| formula | space group | method | heat of formation [eV/atom] |
|---|---|---|---|
| C8H4FNO2 | P21/c | r2SCAN+rVV10 | -0.32 |
| AgSb6Te10 | R-3m | r2SCAN+rVV10 | -0.12 |
| Sr3Pd4Sn4 | C2/m | r2SCAN | -0.75 |
| Ni2Pt3 | R-3m | r2SCAN | -0.13 |